First-principles data

- BeMgSnSiP4 (I-4, #82): HSE06 hybrid DFT calculated energy band gap 1.80 eV
- Mg2CdBN3 (P63/mmc, #194): TPSSh calculated energy band gap 0.40 eV